First-principles data

Formula	Space group	Case	Theory	Result
AlGaPAs	No. 25	neutral gallium-on-arsenic antisite (Ga_As), 32-atom simulation cell	DFT-PBEsol	theoretical gap between filled and empty levels 0.000 eV
LaB6	Pm-3m	Y substituting for La, 1 in 8	DFT-PBEsol	substitution energy 1.2 eV